Computed values

Mg4NiIn8Sn3As16 [I-4m2]; r2SCAN+rVV10; formation energy: -0.32 eV/atom
BiCd24Be7Se32 [P-43m]; r2SCAN+rVV10 (remark: the magnetic order is undecided); net spin moment: 0.01 μB/atom